Within r²SCAN, the (10-11) Co4 Cu1 surface (space group R-3m, No. 166) (d_slab = 8.5 Å) is found to have a magnetic moment of 1.5 μB/atom.
Gd2 In1 Pd2 (space group P4/mbm, No. 127) was studied in r²SCAN, where its magnetic moment equals 2.9 μB/atom.
Co1 Fe6 Ni1 Pd8 (space group Cmmm, No. 65) was studied in BEEF-vdW, where its magnetic moment equals 1.4 μB/atom.
Within r²SCAN, Rh4Co5 (space group I4/mmm) is found to have a magnetic moment of 1.5 μB/atom.
Within DFT-LDA, the (110) Co3 Rh1 surface (space group P4/mmm, No. 123) (d_slab = 3.6 Å) is found to have a magnetic moment of 1.5 μB/atom.
Bi1 Mo1 O4 (space group Pnc2, No. 30) was studied in HSE, where its magnetic moment equals 0.2 μB/atom.
NaCoF3 (space group Cmcm) was studied in r²SCAN, where its magnetic moment equals 0.6 μB/atom.
Y2MnFe3Ge4 (space group C222) was studied in v2-sregTM, where its magnetic moment equals 0.6 μB/atom.
Dy1 Hg1 (space group Pm-3m, No. 221) was studied in PBEsol+SOC, where its magnetic moment equals 2.3 μB/atom.
Within GGA-PBEsol, Ni6 Pd1 Pt3 (space group Pm, No. 6) is found to have a magnetic moment of 0.5 μB/atom.
the (11-20) Cu2 P2 U1 surface (space group P-3m1, No. 164) (d_slab = 3.8 Å) was studied in HSE, where its magnetic moment equals 0.4 μB/atom.
Within AM05, the (110) Co1 Ni4 Pt5 surface (space group P4/mmm, No. 123) (d_slab = 5.7 Å) is found to have a magnetic moment of 0.7 μB/atom.
Within mTASK, the (001) surface of Fe3Pt2Pd (space group P2/m) (13.0 Å film) is found to have a magnetic moment of 1.9 μB/atom.
Hf1 N4 U3 (space group Pm-3m, No. 221) was studied in LDA (VWN), where its magnetic moment equals 0.2 μB/atom.
the (110) F6 K1 Mn1 Rb1 surface (space group F-43m, No. 216) (d_slab = 11.8 Å) was studied in r²SCAN+rVV10, where its magnetic moment equals 0.3 μB/atom.
Within r²SCAN, a (100) slab of Co1 O6 Pt1 Sr2 (ca. 8 Å thick, outermost oxygen exchanged for sulfur) is found to have a magnetic moment of 0.3 μB/atom.
the (0001) Cr1 In1 O3 surface (space group R-3, No. 148) (d_slab = 9.4 Å) was studied in HISS, where its magnetic moment equals 0.6 μB/atom.
the (001) Al1 Mo4 S8 surface (space group I-4m2, No. 119) (d_slab = 14.5 Å) was studied in DFT-LDA, where its magnetic moment equals 0.0 μB/atom.
Within HSE, a (001) slab of Co1 Ni2 (approx. thickness: 12 Å, orientation: {111} (parent cubic basis)) is found to have a magnetic moment of 1.2 μB/atom.
The (110) surface of TiCrMnAl (space group F-43m) (8.4 Å film) was studied in DFT-LDA, where its magnetic moment equals 1.0 μB/atom.
Within r²SCAN+rVV10, the (010) Al2 Fe1 Li1 O6 surface (space group C2/m, No. 12) (d_slab = 12.6 Å) (remark: not the ground state) is found to have a magnetic moment of 0.3 μB/atom.
Within optB86b-vdW+SOC, the (001) CmAs surface (space group Fm-3m, No. 225) (d_slab = 8.7 Å) is found to have a magnetic moment of 3.3 μB/atom.
Within HSE, the (010) Mn1 Pt2 Zn8 surface (space group Immm, No. 71) (d_slab = 10.5 Å) (remark: not the ground state) is found to have a magnetic moment of 0.4 μB/atom.
the (001) N1 Ta1 V2 surface (space group C2/m, No. 12) (d_slab = 11.2 Å) was studied in r²SCAN (remark: doubtful), where its magnetic moment equals 0.3 μB/atom.
Within r²SCAN, the (111) B1 Co6 Sn2 surface (space group Fm-3m, No. 225) (d_slab = 4.3 Å) (remark: doubtful) is found to have a magnetic moment of 1.1 μB/atom.
the (001) Mn1 Sb1 Te1 surface (space group P2_1/c, No. 14) (d_slab = 8.9 Å) was studied in WC (remark: doubtful), where its magnetic moment equals 0.6 μB/atom.
The (100) surface of Ni8Cu3 (space group C2/m) (7.5 Å film) was studied in GGA-PBEsol, where its magnetic moment equals 0.4 μB/atom.
YURh4B4C2 (space group Cmmm) was studied in PBEsol+SOC, where its magnetic moment equals 0.1 μB/atom.
The (10-10) surface of ZrCrGe (space group P-62m) (5.8 Å film) was studied in GGA-PBEsol, where its magnetic moment equals 0.7 μB/atom.
Within LDA (VWN), Nd1 Rh1 Si3 (space group I4mm, No. 107) is found to have a magnetic moment of 0.7 μB/atom.
Within r²SCAN+rVV10, the (110) surface of MnNiSn (space group F-43m) (6.1 Å film) is found to have a magnetic moment of 1.5 μB/atom.
Co1 Cu2 Ni1 (space group R3m, No. 160) was studied in SOGGA, where its magnetic moment equals 0.5 μB/atom.